Computed values

When CrMoF6 (chromium molybdenum fluoride) (R-3) is calculated with r²SCAN+U, the D_calc is 4.23 g/cm3 and the energy relative to competing phases is -6 meV/atom.

When Ra4PdPt4Cd (C2/m) is calculated with isotropic Eliashberg theory in r²SCAN, the r2SCAN-based critical temperature within the isotropic Migdal–Eliashberg formalism is 0.0 K.

When HfOs2 (P63/mmc) is calculated with r²SCAN, from the Fermi surface, the directionally averaged Drude plasma energy is 2.95 eV.

We ran r²SCAN+rVV10 on the Lu-Cu compound LuCu (Pm-3m) and found that its D_calc is 10.58 g/cm3, its energy relative to competing phases is -52 meV/atom, its E_coh per atom is 4.64 eV/atom and its DOS at EF is 0.46 per eV per atom.

When KDyTe2 (potassium dysprosium telluride) (R-3m) is calculated with r²SCAN+rVV10, the K0 is 33 GPa.

We ran ensemble Monte Carlo (on r²SCAN's valleys corrected by HSE06) on CuHgZnGaSeS3 (P1) (bands: hse06, direction: fastest, kelvin: 300, field: 100, length: 50) and found that its electron peak velocity v_peak is 1.74 10⁷ cm/s, its field strength at which the electron drift velocity rises to 90% of its maximum is 25 kV/cm, its electron peak-velocity field is 34 kV/cm, its relative decrease in electron velocity between the peak-velocity field and twice that field is 26 %, its electron vd (100 kV/cm) is 1.05 10⁷ cm/s and its average energy per electron in an electric field of 100 kV/cm is 0.792 eV.

When ordered W0.75Mo0.25S2 (P-6m2) is calculated with HSE06, on the structure from r²SCAN+rVV10, the ε∞ (HSE06) is 10.52.

We ran DFT (r2SCAN) on PON (I41/a) and found that its K0 is 12 GPa. Measurements on PON (cristobalite-type, I-42d) find a bulk modulus of 83 GPa (298 K, nonhydrostatic compression, Birch-Murnaghan fit spanning a subtle transition at 12-20 GPa, synchrotron X-ray diffraction).

When MoB4 (molybdenum boride) (R-3m) (spin-orbit: if heavy) is calculated with isotropic Eliashberg theory in r²SCAN, the isotropic Eliashberg Tc is 0.0 K.

When Ca2FeMo3O12 (calcium iron molybdenum oxide) (I41/a) (element: Fe) is calculated with harmonic phonons (r²SCAN+U, with PBEsol+U's Born charges), the lowest optical phonon frequency at Γ from r2SCAN+U (negative if imaginary) is 29 1/cm, the r2SCAN+U wavenumber of the highest optical mode at Γ excluding the non-analytical term is 916 1/cm, the lowest phonon frequency at cell-doubling wave vectors (r2SCAN+U, negative if imaginary) is 16 1/cm, the lowest phonon frequency ω_min in r2SCAN+U (negative if imaginary, otherwise set to 0) is 0 1/cm, the upper limit of the r²SCAN+U phonon spectrum is 916 1/cm and the average phonon frequency (r2SCAN+U) is 372 1/cm.

When Pd2Se3 (palladium selenide) (Pmmn) is calculated with r²SCAN+rVV10, the volume per atom is 23.7 A^3/atom.

When zeta-V2O5 (C2/m) (temperature: 300) is calculated with Boltzmann equation in the hybrid HSE06, the average κL at 300 K (HSE06, BTE) is 4.04 W/(m K), the lowest directional lattice thermal conductivity at 300 K from the Boltzmann transport equation with HSE06 is 1.95 W/(m K), the ratio of largest to smallest principal lattice thermal conductivity at 300 K from the phonon Boltzmann equation at the HSE06 level is 3.28, the average phonon linewidth-to-frequency ratio at 300 K from the Boltzmann transport equation with HSE06 is 3.24 % and the κC/(κP + κC) at 300 K (phonon BTE, HSE06) is 13.80 %. When V2O5 (Pmmn) is measured, the thermal conductivity is 4.4 W/(m K) (298 K).

We ran r²SCAN+rVV10 on ScAsS3 (Pnma) and found that its magnetic moment per atom is 0.00 μB/atom.

We ran r²SCAN+rVV10 on In2Te3 (indium telluride) (Cm) and found that its D_calc is 6.22 g/cm3, its energy relative to competing phases is 41 meV/atom and its E_coh per atom is 2.92 eV/atom. In experiments on In2Te3 (F-43m), the density is 5.8 g/cm³ and the cohesive energy is 2.72 eV per atom (heats of formation).

We ran DFT (r2SCAN) on RuS (P63/mmc) and found that its ΔEf is -0.20 eV/atom.

When La3Al5O12 garnet is calculated with DFT (r2SCAN), the magnetic moment per atom is 0.00 μB/atom.

When InS (indium sulfide) (Pnnm) (temperature: 300) is calculated with DFT (r2SCAN), the c-axis lattice thermal conductivity at 300 K from the Boltzmann transport equation with r2SCAN is 8.74 W/(m K).

We ran DFT (r2SCAN) on the (111) face of Sm-Mg-Rh compound Sm4MgRh (F-43m) and found that its surface energy per unit area is 1.00 J/m².

We ran r²SCAN+rVV10 on NaCl-type NdO (remark: 4f moments left out) and found that its magnetic moment per atom is 0.00 μB/atom.

When MgBe2O3 (magnesium beryllium oxide) (Imm2) (temperature: 300) is calculated with Boltzmann equation in r²SCAN, the lattice thermal conductivity (κxx + κyy + κzz)/3 at 300 K in r2SCAN is 47.1 W/(m K), the lattice thermal conductivity along the least conductive direction at 300 K (BTE, r2SCAN) is 39.06 W/(m K), the κph anisotropy ratio (max/min, 300 K, r2SCAN-BTE) is 1.58, the ⟨Γ/ω⟩ (phonon BTE, r2SCAN, 300 K) is 0.58 % and the r2SCAN BTE coherent share of κ_lat at 300 K is 0.68 %.

When Ba7Mn4O15 (barium manganese oxide) (P21/c) is calculated with r²SCAN+U, the volume per atom is 14.8 A^3/atom.

When the W-Mo compound WMo6 (R-3m) is calculated with r²SCAN+D4, the modulus of rigidity (G) is 135 GPa and the Young's modulus E is 350 GPa.

When Cu7AgP16 (copper silver phosphide) (P1) (temperature: 600, bands: hse06, carriers: holes, doping: 19) is calculated with strained cells' stresses (r²SCAN), the longitudinal modulus M passed to AMSET is 162 GPa.

When AgCdGaTeSe2 (C2221) is calculated with DFT (r2SCAN), the calculated minimum vertical gap between the valence and conduction bands is 0.77 eV.